DFT results

1. CaRuPd2Ga4 (space group R-3m), neutral Ca vacancy, 32-atom cell, from the pure elements: HSE06 hybrid DFT (remark: doubtful: it includes the strain energy of another functional's geometry) E_form 2.92 eV
2. tetragonal VMo₅Ge₂ (space group P4̄m2), point defect Ge_Mo⁰ (next to 2 V), 32-atom cell, from the pure elements: MACE-MPA-0 (machine-learned potential) E_form 1.31 eV
3. Cd6S5Se (space group P2/m), neutral H interstitial, 48-atom cell, from the pure elements: PET-OMAD-S (machine-learned potential) E_form 0.50 eV
4. MgSc2Pd3 (space group P4/mmm), neutral Sc vacancy, 24-atom cell, from the pure elements: OFR2 (remark: doubtful) E_form 2.75 eV
5. tetragonal Mg₉InSn₂ (space group P4/mmm), point defect In_Sn⁰, 24-atom cell, from the pure elements: DFT (PBEsol) E_form 0.29 eV
6. monoclinic MgMn₂Cl₆ (space group C2/m), point defect Vac_Cl⁰ (next to 3 Mn), 36-atom cell, from the pure elements: rVV10 (remark: not the ground state) E_form 3.73 eV
7. orthorhombic IrCo₃Si₂ (space group Pmc2₁), point defect Si_Ir⁰, 24-atom cell, from the pure elements: r2SCAN meta-GGA E_form 1.23 eV
8. hexagonal Ca₅P₃H (space group P6₃/mcm), point defect Arᵢ⁰, 36-atom cell, from the pure elements: DFT (PBEsol) E_form 3.69 eV
9. tetragonal Tl₆SI₄ (space group P4/mnc), point defect Vac_Tl⁰ (site 1 of 2), 44-atom cell, from the pure elements: PET-OMat-S (machine-learned potential) E_form 0.96 eV
10. hexagonal ScSe (space group P6₃/mmc), point defect Vac_Sc⁰, 32-atom cell, Sc-rich: HSE06 hybrid DFT (remark: doubtful: it includes the strain energy of another functional's geometry) E_form 0.58 eV
11. tetragonal Ba₂Pd₃AgSb₄ (space group P4̄m2), point defect Agᵢ⁰, 30-atom cell, from the pure elements: OFR2 (remark: doubtful: it includes the strain energy of another functional's geometry) E_form 1.17 eV
12. Sc5RhAu4 (space group P4/mmm), neutral Sc-on-Au antisite (8-fold site), 40-atom cell, from the pure elements: rMS-RPBEl (remark: doubtful: it includes the strain energy of another functional's geometry) E_form 2.30 eV
13. orthorhombic Sc₄Sb₃Se (space group Cmmm), point defect Hᵢ⁰, 32-atom cell, from the pure elements: HSE06 hybrid DFT (remark: doubtful: it includes the strain energy of another functional's geometry) E_form 0.48 eV
14. GaAl7As8 (space group Amm2), neutral Al vacancy (site 2 of 4), 64-atom cell, from the pure elements: r2SCAN meta-GGA E_form 4.57 eV
15. orthorhombic TiMoCo₆ (space group Pmm2), point defect Mo_Ti⁰, 32-atom cell, from the pure elements: r2SCAN meta-GGA (remark: doubtful) E_form 1.24 eV
16. cubic Sc₃ZnO (space group Pm3̄m), point defect Vac_O⁰, 40-atom cell, from the pure elements: HSE06 hybrid DFT (remark: doubtful: it includes the strain energy of another functional's geometry) E_form 7.17 eV